Computed values

orthorhombic Zn2CdHgS3Se in Amm2, No. 38, +1.5% biaxial strain in the (100) plane by PET-OMat-S (machine-learned potential) (remark: without LO-TO splitting) => highest phonon wavenumber at q = 0 (without LO–TO splitting) 274 cm⁻¹
cubic LaWF6 in Fm-3m, No. 225, on the lattice of ScWF6 by r2SCAN => average nearest-neighbor distance ⟨d_NN⟩ 1.933 Å, average distance from the La site to its 6 nearest neighbors 2.143 Å